Calculated properties

alpha-quartz SiO2 (P3221), O-Ge pair (O(i)–Ge(Si)), lowest formation energy configuration for each q / r²SCAN (remark: not checked against measurements) / trap level Et − Ev (0/-): 2.78 eV / pressure coefficient of the energy separation from the VBM up to the (0/-1) level: -26 meV/GPa / pressure coefficient of the depth of the (0/-1) charge transition level below the conduction band edge: 119 meV/GPa
4H-SiC (P63mc), P on Si's site next to a vacancy of C, on the hexagonal site of Si and the quasi-cubic site of C, net spin 1 μB at charge 0 and 0 μB at charge -1 / DD-r2SCAN / trap level Et − Ev (0/-): 2.59 eV / trap depth Ec − Et (0/-): 0.91 eV
HfO2 (Pca21), interstitial P / DD-RSH-CAM (remark: a lower state may be missing; the guest may have taken a host atom's site; this method missed its lab check) / trap level Et − Ev (-/3-): 4.85 eV / trap depth Ec − Et (-/3-): 2.28 eV
wurtzite GaN (P63mc), Zn on Ga's site next to Zn on Ga's site, in its lowest form at each charge / HSE06 (remark: the pair may not be bound; its two charges lie on unlike sites or axes; not checked against measurements) / trap level Et − Ev (-/2-): 1.17 eV / pressure coefficient of the energy separation from the VBM up to the (-1/-2) level: 5 meV/GPa / pressure coefficient of the depth of the (-1/-2) charge transition level below the conduction band edge: 33 meV/GPa
HfZrO4 (Pc), Al on Zr's site, net spin 1 μB at charge 0 and 0 μB at charge -1 / HISS (remark: the same atoms are lower as another defect; this method missed its lab check) / trap level Et − Ev (0/-): 1.60 eV / trap depth Ec − Et (0/-): 4.90 eV